r2SCAN predicts that an In atom (bonded to 6 O at 2.07 to 2.37 Å) in amorphous InGaZnO4 (defect-free, quenched sample 4) (remark: such values missed their lab check, which had only other elements; a learned potential made the glass) has a ¹¹⁵In quadrupolar coupling constant C_Q of -109 MHz and a quadrupolar asymmetry of 0.43.